According to DFT-r2SCAN, orthorhombic Cs$_2$Li$_3$GaO$_4$ (Ibam, orthorhombic) has a conduction-band effective mass of 0.47 m0.